Calculated properties

* Al5P4Bi (space group I-4): PBEsol (remark: without LO-TO splitting) top zone-centre optical mode 423 cm^-1